Relaxed structures from a DFT study of C on O's site next to W on Hf's site in HfZrO4 (Pc); polar orthorhombic phase, Hf and Zr in alternate (001) planes, at a 3-fold site of O

They can include metastable forms, forms that only their symmetry keeps from distorting, and reference structures, such as a clean host or a free molecule. Many lattices were held, and may come from another functional. Learned potentials proposed many of the starting structures, and made any amorphous part.

A supercell with the defect (1 C, 15 Hf, 63 O, 1 W and 16 Zr atoms), relaxed in r2SCAN:
96
Lattice="10.5309 0 -0.0159 -0.0154 5.0511 10.1562 5.2654 -10.1022 -0.008" pbc="T T T"
Hf 5.443 -8.922 -0.006
Hf 10.71 -8.922 -0.014
Hf 13.346 -6.214 -0.017
Hf 5.452 -3.878 -0.008
Hf 10.712 -3.875 -0.003
O 6.697 -0.171 1.242
O 4.042 0.206 1.244
O 9.324 0.189 1.245
O 6.695 -5.243 1.274
O 11.967 -5.231 1.26
O 4.069 -4.854 1.27
O 9.318 -4.851 1.257
O 1.424 -0.187 1.272
O 5.948 -7.933 1.802
O 11.21 -7.941 1.814
O 8.58 -7.212 1.798
O 13.851 -7.215 1.797
O 5.991 -2.854 1.758
O 11.221 -2.886 1.813
O 3.32 -2.163 1.793
O 8.578 -2.155 1.823
Zr 10.369 -6.232 2.53
Zr 7.733 -3.861 2.545
Zr 5.099 -1.177 2.489
Zr 10.372 -1.182 2.526
Zr 2.468 1.194 2.536
Zr 7.743 1.181 2.526
Zr 5.098 -6.232 2.552
Zr 13.022 -3.856 2.551
O 11.738 -5.239 3.814
O 6.394 -5.124 3.835
O 3.827 -4.92 3.834
O 9.099 -4.886 3.808
O 1.214 -0.174 3.828
O 6.488 -0.228 3.809
O 3.844 0.19 3.813
O 9.118 0.184 3.807
O 7.144 -7.872 4.339
O 9.803 -7.256 4.355
O 15.06 -7.258 4.351
O 12.416 -2.843 4.356
C 4.576 -2.355 4.408
O 9.788 -2.2 4.353
O 7.17 2.172 4.359
O 7.208 -2.941 4.475
Hf 8.072 -6.229 5.092
Hf 13.324 -6.241 5.068
Hf 10.696 -3.88 5.068
W 5.395 -3.791 5.072
Hf 8.065 -1.177 5.075
Hf 2.772 -1.148 5.088
Hf 5.429 1.154 5.057
Hf 10.688 1.173 5.069
O 11.968 -5.225 6.332
O 9.334 -4.874 6.332
O 14.628 -4.795 6.284
O 6.661 -0.211 6.336
O 11.92 -0.18 6.337
O 4.038 0.197 6.335
O 9.291 0.19 6.327
O 6.732 -5.331 6.398
O 5.896 -2.976 6.857
O 11.188 -2.886 6.888
O 8.557 -2.161 6.903
O 0.669 2.15 6.909
O 5.96 2.163 6.866
O 3.338 2.862 6.888
O 8.589 2.918 6.896
O 3.252 -2.102 6.976
Zr 10.382 -6.244 7.609
Zr 15.657 -6.221 7.59
Zr 7.741 -3.896 7.6
Zr 12.993 -3.846 7.614
Zr 5.082 -1.191 7.593
Zr 10.353 -1.179 7.616
Zr 2.46 1.182 7.628
Zr 7.728 1.187 7.603
O 6.482 -5.235 8.912
O 11.747 -5.232 8.883
O 9.115 -4.865 8.877
O 14.379 -4.864 8.861
O 6.477 -0.187 8.885
O 11.746 -0.192 8.894
O 3.859 0.19 8.892
O 9.111 0.197 8.888
O 7.154 -2.85 9.409
O 12.428 -2.858 9.45
O 4.533 -2.19 9.434
O 9.795 -2.182 9.443
O 1.902 2.192 9.444
O 7.168 2.198 9.411
O 4.535 2.863 9.439
O 9.808 2.869 9.451
Hf 8.054 -1.169 10.141
Hf 2.791 3.885 10.147
Hf 8.066 3.879 10.139

A supercell with the defect (1 C, 15 Hf, 63 O, 1 W and 16 Zr atoms), relaxed in HSE06:
96
Lattice="10.5309 0 -0.0159 -0.0154 5.0511 10.1562 5.2654 -10.1022 -0.008" pbc="T T T"
Hf 5.443 -8.915 0.006
Hf 10.711 -8.914 -0.004
Hf 8.069 -6.225 -0.005
Hf 13.345 -6.218 -0.008
Hf 5.451 -3.873 0.001
Hf 10.711 -3.868 0.008
Hf 2.805 -1.171 0.003
Hf 8.084 -1.177 -0.009
O 6.709 -0.159 1.25
O 6.707 -5.231 1.279
O 11.98 -5.219 1.267
O 4.08 -4.865 1.274
O 9.331 -4.863 1.264
O 1.437 -0.174 1.281
O 4.056 0.195 1.25
O 9.336 0.178 1.251
O 6.002 -2.838 1.747
O 5.961 -7.916 1.792
O 11.222 -7.924 1.803
O 8.592 -7.228 1.785
O 13.863 -7.232 1.783
O 11.233 -2.868 1.801
O 3.335 -2.177 1.786
O 8.591 -2.171 1.81
Zr 10.362 -6.233 2.54
Zr 5.1 -1.176 2.492
Zr 10.366 -1.184 2.537
Zr 2.464 1.198 2.547
Zr 7.74 1.186 2.536
Zr 5.091 -6.232 2.561
Zr 7.727 -3.859 2.555
Zr 13.019 -3.854 2.56
O 11.717 -5.224 3.817
O 6.371 -5.104 3.831
O 3.802 -4.94 3.828
O 9.077 -4.903 3.812
O 1.199 -0.161 3.833
O 6.47 -0.216 3.812
O 3.829 0.173 3.815
O 9.101 0.17 3.81
O 7.138 -7.861 4.327
O 12.427 -7.92 4.337
O 9.796 -7.27 4.339
O 15.051 -7.27 4.335
O 12.412 -2.832 4.343
O 9.782 -2.21 4.34
C 4.571 -2.376 4.4
O 7.2 -2.926 4.453
Hf 8.077 -6.24 5.11
Hf 13.321 -6.246 5.077
Hf 10.696 -3.873 5.08
W 5.395 -3.787 5.075
Hf 2.768 -1.152 5.098
Hf 8.063 -1.183 5.085
Hf 5.428 1.156 5.067
Hf 10.686 1.179 5.08
O 11.983 -5.212 6.339
O 9.35 -4.888 6.34
O 14.644 -4.801 6.287
O 6.674 -0.2 6.344
O 11.932 -0.168 6.345
O 4.051 0.183 6.34
O 9.303 0.18 6.335
O 6.748 -5.324 6.409
O 5.912 -2.959 6.839
O 11.202 -2.869 6.877
O 8.571 -2.179 6.889
O 0.683 2.167 6.898
O 5.974 2.179 6.854
O 3.355 2.843 6.879
O 8.604 2.903 6.883
O 3.264 -2.115 6.966
Zr 10.383 -6.248 7.623
Zr 15.656 -6.218 7.595
Zr 7.739 -3.897 7.611
Zr 12.992 -3.84 7.624
Zr 5.081 -1.194 7.602
Zr 10.349 -1.18 7.625
Zr 2.457 1.184 7.638
Zr 7.725 1.19 7.612
O 6.468 -5.223 8.917
O 11.733 -5.219 8.887
O 9.1 -4.879 8.88
O 14.365 -4.875 8.861
O 6.463 -0.174 8.887
O 11.731 -0.178 8.897
O 3.844 0.178 8.894
O 9.094 0.183 8.89
O 7.146 -2.84 9.394
O 12.42 -2.846 9.436
O 4.526 -2.2 9.42
O 9.787 -2.192 9.428
O 1.896 2.202 9.432
O 7.16 2.21 9.396
O 4.529 2.853 9.428
O 9.801 2.86 9.435

A supercell with the defect (1 C, 15 Hf, 63 O, 1 W and 16 Zr atoms), relaxed in PBEsol:
96
Lattice="10.5309 0 -0.0159 -0.0154 5.0511 10.1562 5.2654 -10.1022 -0.008" pbc="T T T"
Hf 5.442 -8.922 -0.007
Hf 10.71 -8.922 -0.014
Hf 13.346 -6.214 -0.018
Hf 5.453 -3.877 -0.009
Hf 10.713 -3.874 -0.003
O 6.695 -5.243 1.281
O 11.967 -5.229 1.269
O 4.068 -4.855 1.279
O 9.318 -4.852 1.265
O 1.423 -0.186 1.279
O 6.697 -0.169 1.25
O 4.041 0.206 1.251
O 9.323 0.189 1.252
O 5.953 -7.928 1.798
O 11.216 -7.936 1.811
O 8.585 -7.215 1.795
O 13.855 -7.217 1.795
O 5.995 -2.851 1.756
O 11.227 -2.882 1.812
O 3.324 -2.166 1.79
O 8.583 -2.159 1.82
Zr 5.097 -6.232 2.549
Zr 10.367 -6.229 2.529
Zr 7.73 -3.862 2.544
Zr 5.095 -1.177 2.49
Zr 10.37 -1.18 2.525
Zr 2.466 1.192 2.534
Zr 7.74 1.18 2.526
Zr 13.023 -3.855 2.552
O 11.742 -5.241 3.818
O 6.393 -5.126 3.838
O 3.834 -4.911 3.845
O 9.099 -4.886 3.811
O 1.213 -0.176 3.83
O 6.486 -0.229 3.813
O 3.842 0.194 3.815
O 9.116 0.184 3.81
O 7.144 -7.875 4.333
O 9.805 -7.253 4.35
O 15.059 -7.256 4.342
O 9.787 -2.199 4.347
O 12.418 -2.847 4.352
C 4.573 -2.348 4.401
O 7.171 2.168 4.355
O 7.204 -2.944 4.466
Hf 8.074 -6.23 5.091
Hf 13.326 -6.243 5.069
Hf 10.697 -3.881 5.067
W 5.395 -3.799 5.07
Hf 8.065 -1.178 5.074
Hf 2.777 -1.15 5.086
Hf 5.43 1.152 5.056
Hf 10.688 1.172 5.068
O 11.967 -5.225 6.34
O 9.334 -4.875 6.339
O 14.628 -4.797 6.292
O 6.659 -0.212 6.343
O 11.919 -0.18 6.345
O 4.036 0.198 6.344
O 9.289 0.189 6.334
O 6.73 -5.33 6.404
O 5.896 -2.976 6.849
O 11.191 -2.883 6.885
O 8.559 -2.165 6.898
O 0.673 2.154 6.905
O 5.963 2.166 6.864
O 3.341 2.858 6.885
O 8.592 2.913 6.894
O 3.255 -2.107 6.973
Zr 10.379 -6.243 7.608
Zr 15.653 -6.22 7.59
Zr 7.737 -3.897 7.599
Zr 12.989 -3.847 7.614
Zr 5.077 -1.19 7.589
Zr 10.351 -1.178 7.614
Zr 2.457 1.181 7.626
Zr 7.723 1.184 7.602
O 6.479 -5.236 8.915
O 11.744 -5.233 8.887
O 9.112 -4.864 8.88
O 14.376 -4.864 8.864
O 6.475 -0.188 8.888
O 11.743 -0.192 8.898
O 3.856 0.191 8.896
O 9.108 0.197 8.891
O 7.152 -2.852 9.4
O 12.428 -2.86 9.444
O 4.531 -2.189 9.427
O 9.794 -2.18 9.436
O 1.902 2.19 9.438
O 7.168 2.194 9.407
O 4.535 2.865 9.433
O 9.808 2.872 9.446
Hf 8.055 -1.169 10.14
Hf 2.791 3.885 10.146
Hf 8.066 3.878 10.139

A supercell with the defect (1 C, 15 Hf, 63 O, 1 W and 16 Zr atoms), relaxed in RPBE:
96
Lattice="10.5309 0 -0.0159 -0.0154 5.0511 10.1562 5.2654 -10.1022 -0.008" pbc="T T T"
Hf 10.712 -3.878 -0.014
O 6.681 -0.184 1.24
O 4.027 0.216 1.241
O 9.307 0.202 1.242
O 6.678 -5.259 1.268
O 11.949 -5.245 1.256
O 4.051 -4.842 1.269
O 9.299 -4.838 1.252
O 1.407 -0.202 1.266
O 11.198 -7.954 1.835
O 5.936 -7.944 1.82
O 8.568 -7.199 1.818
O 13.838 -7.201 1.82
O 5.978 -2.87 1.776
O 11.209 -2.9 1.835
O 3.308 -2.152 1.817
O 8.565 -2.143 1.846
Zr 5.097 -6.228 2.539
Zr 10.366 -6.227 2.517
Zr 7.728 -3.868 2.531
Zr 13.018 -3.861 2.54
Zr 5.095 -1.179 2.486
Zr 10.367 -1.178 2.514
Zr 2.464 1.187 2.522
Zr 7.738 1.177 2.515
O 11.759 -5.258 3.803
O 6.415 -5.148 3.828
O 3.856 -4.884 3.836
O 9.117 -4.867 3.796
O 1.225 -0.192 3.815
O 6.5 -0.245 3.8
O 3.855 0.21 3.801
O 9.13 0.2 3.797
O 7.164 -7.898 4.353
O 9.823 -7.229 4.371
O 15.08 -7.233 4.364
O 12.439 -2.868 4.371
C 4.596 -2.318 4.424
O 9.806 -2.178 4.37
O 7.191 2.15 4.376
O 7.222 -2.966 4.49
Hf 5.429 1.154 5.045
Hf 8.068 -6.223 5.075
Hf 13.329 -6.238 5.059
Hf 10.698 -3.884 5.055
W 5.395 -3.792 5.064
Hf 8.064 -1.176 5.064
Hf 2.779 -1.15 5.075
Hf 10.69 1.169 5.057
O 11.95 -5.239 6.327
O 9.316 -4.86 6.326
O 14.608 -4.784 6.284
O 6.646 -0.222 6.33
O 11.905 -0.193 6.331
O 4.022 0.212 6.331
O 9.275 0.202 6.322
O 6.71 -5.339 6.387
O 5.883 -2.989 6.878
O 11.175 -2.9 6.907
O 8.542 -2.149 6.924
O 11.185 2.137 6.914
O 5.946 2.151 6.886
O 3.322 2.876 6.906
O 8.574 2.929 6.914
O 3.24 -2.093 6.993
Zr 10.375 -6.24 7.595
Zr 15.651 -6.217 7.579
Zr 7.737 -3.901 7.587
Zr 12.988 -3.85 7.603
Zr 5.078 -1.189 7.575
Zr 10.35 -1.176 7.603
Zr 2.456 1.178 7.615
Zr 7.723 1.183 7.591
O 6.493 -5.253 8.899
O 11.757 -5.251 8.872
O 9.125 -4.849 8.867
O 14.389 -4.849 8.852
O 6.488 -0.206 8.872
O 11.756 -0.209 8.883
O 3.87 0.205 8.881
O 9.122 0.212 8.877
O 7.173 -2.875 9.423
O 4.552 -2.169 9.446
O 7.188 2.172 9.428
O 12.448 -2.882 9.465
O 9.815 -2.16 9.459
O 1.921 2.167 9.461
O 4.553 2.883 9.452
O 9.827 2.891 9.467
Hf 5.427 -3.875 10.138
Hf 10.694 -3.876 10.133
Hf 8.055 -1.169 10.129
Hf 13.332 -1.163 10.128
Hf 5.436 1.169 10.135
Hf 2.793 3.884 10.138
Hf 8.064 3.88 10.13
